Simulation summary

PtCu4 (#139) by BEEF-vdW (remark: doubtful: it includes the strain energy of another functional's geometry) => heat of formation 0.0 eV atom⁻¹
Mn2Al2SiGe (#74) by DFT (PBEsol) => heat of formation -0.3 eV atom⁻¹
CsBeBr3 (#160), neutral Cu at an interstitial site, 35-atom cell by DFT (PBEsol) => greatest distance moved by any host atom 0.661 Å
Ti2W3, film with its surfaces parallel to the (0001) planes, about 9 Å thick ({111} on the underlying cubic axes), with Al for the outermost Ti by DFT-LDA => electron work function 4.7 eV
VAl4O7 (#63), neutral native O interstitial, 24-atom cell by r²SCAN+D3(BJ)-ATM => total spin magnetic moment of the cell 4 μB, max. atomic spin moment ms 1.649 μB
Y2MnS4 (#36) by PBEsol+DMFT (remark: not the ground state) => largest long-lived d-shell local moment in the paramagnetic state 4.784 μB, max. instantaneous d moment 4.806 μB
Sr8MgIn2 (#71) by PET-OMat-S (machine-learned potential) => bulk modulus K 16 GPa
La2PdGa (110) surface (#123), 12.9 Å film by DFT (PBEsol) => density of states N(E) averaged over approximately EF ± 0.2 eV 0.834 states/eV per atom
CaTiSb2 (#166) by r2SCAN meta-GGA => unit-cell parameter a 4.099 Å, lattice constant c 21.72 Å
Ti3Te2 (#139), isolated sheet, 1 layer by HSE06+D3(BJ) (remark: doubtful) => electron work function 4.2 eV
La2MoO5 (#87), substitutional Nb impurity at the Mo site, 1 in 4 by vdW-DF-cx (remark: doubtful: it includes the strain energy of another functional's geometry) => energy of substitution -1.6 eV
In3Se2 (#166) by r²SCAN+D3(BJ)-ATM => density of states N(E) averaged over approximately EF ± 0.4 eV 0.255 states/eV per atom
La2Se3 (#167), substitutional P impurity at the Se site, 8.33% P by HSE06 hybrid DFT => calculated max. energy gap near EF 1.375 eV, calculated energy of the lowest unoccupied state relative to the highest occupied state 1.375 eV, total spin magnetic moment of the cell 1 μB, max. atomic spin moment ms 0.325 μB [experiment: undoped La2Se3 (I-43d): band gap 2.3 eV]
Cd4ZnTe5 (I-4) by Stillinger-Weber (force field) => volume 33 Å^3/atom
RuIrPd (P3m1), neutral Ir vacancy (site 1 of 2), 54-atom cell, from the pure elements by PET-OMat-S (machine-learned potential) => defect formation enthalpy ΔHf 2.1 eV
K2NbRuO6 (#225), substitutional N impurity at the O site, 1 in 24 by DFT (PBEsol) => density of states N(E) averaged over approximately EF ± 0.4 eV 0.422 states/eV per atom
InGa2Te4 (101) surface (#121), 10.9 Å film by vdW-DF3-opt1 => conduction band minimum below the vacuum level 4.8 eV
Ba2AgSbO6 (100) surface (#87), 11.2 Å film by HSE03 => calculated E_gap 1.4 eV
Ca2Al3Si4 (P21) by DFT (PBEsol) => density of states N(E) averaged over approximately EF ± 0.4 eV 0.372 states/eV per atom
HgGeSe (11-20) surface (#156), 7.9 Å film by DFT (PBEsol) => conduction band minimum below the vacuum level 4.0 eV
Nb2Ru6B (#225), substitutional Ti impurity at the Nb site, 1 in 8 by r²SCAN+SOC (remark: doubtful: the average over energy may be far from the value at the Fermi level itself, and can even change the other way) => density of states N(E) averaged over approximately EF ± 0.4 eV 0.708 states/eV per atom
Y3InO (#194), neutral H at an interstitial site, 30-atom cell, from the pure elements by r²SCAN+rVV10 (remark: doubtful: it includes the strain energy of another functional's geometry) => defect formation enthalpy ΔHf -1.0 eV
Rh8Al (110) surface (#139), 22.7 Å film by vdW-DF2 (remark: doubtful: it includes the strain energy of another functional's geometry) => surface energy per unit area 1.5 J/m^2
Au5In2Sb2 (11-20) surface (#164), 4.1 Å film by HSE06 hybrid DFT (remark: doubtful: it includes the strain energy of another functional's geometry) => surface energy per unit area 0.4 J/m^2